First-principles data

| formula | space group | method | shear modulus [GPa] | Young's modulus [GPa] |
|---|---|---|---|---|
| tetragonal Mg₂RuB₂ | P4/mbm | r²SCAN | 85 | 211 |
| MoCoB | Pnma | r²SCAN | 195.4 | 489 |